{"formula": "amorphous In-Zn oxide (In:Zn = 1:3)", "case": "Zn atom (bonded to 4 O at 1.98 to 2.05 Å) (the higher in coupling of 2 such), defect-free, quenched sample 7", "xc": "HSE06 on r²SCAN geometries", "remark": "such values missed their lab check; a learned potential made the glass", "⁶⁷Zn quadrupole coupling C_Q (eQV_zz/h) [MHz]": 29.4}
{"formula": "amorphous InZnO_x (In/Zn = 1/2)", "case": "Zn atom (bonded to 4 O; 2.66 Å from the defect) at an O vacancy holding two H (charge 0; as two H on metals; the missing O was bonded to 1 In and 3 Zn; nearest metals Zn at 1.9 Å, Zn at 2.0 Å, In at 2.1 Å, Zn at 2.7 Å and Zn at 2.9 Å)", "xc": "HSE06 on r²SCAN geometries", "remark": "such values missed their lab check; a learned potential made the glass; the sign means little, as η is near 1", "⁶⁷Zn quadrupole coupling C_Q (eQV_zz/h) [MHz]": -34.6}
{"formula": "amorphous Ga-Zn oxide (Ga:Zn = 1:5)", "case": "Zn atom (bonded to 4 O; 3.06 Å from the defect) at an O vacancy holding two H (charge +2; as one H on metal and a hydroxyl; the missing O was bonded to 4 Zn; nearest metals Zn at 1.9 Å, Zn at 1.9 Å, Zn at 2.3 Å, Zn at 2.9 Å and Zn at 3.1 Å)", "xc": "DFT-r2SCAN", "remark": "such values missed their lab check; a learned potential made the glass", "⁶⁷Zn quadrupole coupling C_Q (eQV_zz/h) [MHz]": 18.3, "asymmetry parameter of the nuclear quadrupole interaction": 0.71}
{"formula": "amorphous GaZnO_x (Ga/Zn = 1/2)", "case": "Zn atom (bonded to 4 O; 3.72 Å from the defect) at an O vacancy holding one H (charge +1; as H on metal; the missing O was bonded to 2 Ga and 1 Zn; nearest metals Ga at 2.1 Å, Zn at 2.3 Å, Ga at 2.4 Å, Ga at 3.0 Å and Zn at 3.2 Å)", "xc": "DFT-r2SCAN", "remark": "such values missed their lab check; a learned potential made the glass; includes a lasting rearrangement of the glass", "⁶⁷Zn quadrupole coupling C_Q (eQV_zz/h) [MHz]": 32.5, "asymmetry parameter of the nuclear quadrupole interaction": 0.53}
{"formula": "amorphous In-Ga-Zn oxide (In:Ga:Zn = 2:1:3)", "case": "Zn atom (neighbours O at 1.98, 2.16, 2.17, 2.25 and 2.37 Å; H at 1.74 Å; nearest metal Zn at 2.48 Å; 1.74 Å from the defect) at an O vacancy holding one H (charge +1; as H on metal; the missing O was bonded to 1 In, 1 Ga and 2 Zn; nearest metals Zn at 1.8 Å, Zn at 1.9 Å, In at 2.2 Å, Ga at 2.3 Å and Zn at 3.4 Å)", "xc": "HSE06 on r²SCAN geometries", "remark": "such values missed their lab check; a learned potential made the glass; the sign means little, as η is near 1", "⁶⁷Zn quadrupole coupling C_Q (eQV_zz/h) [MHz]": 9.6, "asymmetry parameter of the nuclear quadrupole interaction": 0.98}
{"formula": "amorphous In-Zn oxide (In:Zn = 1:5)", "case": "Zn atom (bonded to 4 O; 3.31 Å from the defect) at an O vacancy (charge +2; the missing O was bonded to 1 In and 2 Zn; nearest metals In at 2.1 Å, Zn at 2.3 Å, Zn at 2.4 Å, Zn at 3.1 Å and Zn at 3.1 Å)", "xc": "LAK on r²SCAN geometries", "remark": "such values missed their lab check; a learned potential made the glass", "⁶⁷Zn quadrupole coupling C_Q (eQV_zz/h) [MHz]": 31.5}
{"formula": "amorphous Ga-Zn oxide (Ga:Zn = 2:1)", "case": "Zn atom (bonded to 5 O; 2.46 Å from the defect) at interstitial H (charge -1; as a hydroxyl; nearest metals Ga at 2.4 Å, Zn at 2.5 Å, Zn at 2.7 Å, Ga at 3.2 Å and Ga at 3.2 Å)", "xc": "HSE06 on r²SCAN geometries", "remark": "such values missed their lab check; a learned potential made the glass; metals trap two of the electrons", "⁶⁷Zn quadrupole coupling C_Q (eQV_zz/h) [MHz]": 15.3}